{"compound": "Ba₄Ga₂O₇", "space_group": "P2₁/c, no. 14", "system": "(010) surface", "method": "r²SCAN", "surface formation energy [J/m²]": 0.8}
{"compound": "Ga₃O₃(AsO₄)", "space_group": "R3m, no. 160", "system": "(101̄1) surface", "method": "r2SCAN+rVV10", "remark": "may be polar", "surface formation energy [J/m²]": 1.6}
{"compound": "Na₂Ti₁₂O₂₅", "space_group": "P1, no. 1", "system": "(001) surface", "method": "r²SCAN", "surface formation energy [J/m²]": 0.7}
{"compound": "Ba₂CuUO₆", "space_group": "I4/m, no. 87", "system": "(100) surface", "method": "r²SCAN", "surface formation energy [J/m²]": 0.9}
{"compound": "Ag₂GeO₃", "space_group": "Cmc2₁, no. 36", "system": "(100) surface", "method": "r²SCAN", "surface formation energy [J/m²]": 0.5}
{"compound": "ZrO₂", "space_group": "C2/m, no. 12", "system": "(001) surface", "method": "r²SCAN", "surface formation energy [J/m²]": 0.8, "experiment": "ZrO2 (monoclinic, P21/c): mean surface energy 2.9 J/m² (surface enthalpy, hydrated surface, averaged over facets, calorimetry on nanoparticles)"}
{"compound": "Ca₃YZn₄", "space_group": "P4/mmm, no. 123", "system": "(001) surface", "method": "r²SCAN", "surface formation energy [J/m²]": 1.0}
{"compound": "HoFe₂B₂", "space_group": "I4/mmm, no. 139", "system": "(105) surface", "method": "r²SCAN", "surface formation energy [J/m²]": 2.2}
{"compound": "Sc₅Ge₂", "space_group": "C2/c, no. 15", "system": "(311̄) surface", "method": "r²SCAN", "surface formation energy [J/m²]": 1.4}
{"compound": "BaNd₂NiO₅", "space_group": "Immm, no. 71", "system": "(010) surface", "method": "r2SCAN+U", "surface formation energy [J/m²]": 0.9}
{"compound": "Zr₄FePt", "space_group": "I422, no. 97", "system": "(110) surface", "method": "r²SCAN", "surface formation energy [J/m²]": 1.9}
{"compound": "ThCo₂Ni₃", "space_group": "Cmmm, no. 65", "system": "(010) surface", "method": "r²SCAN", "surface formation energy [J/m²]": 1.9}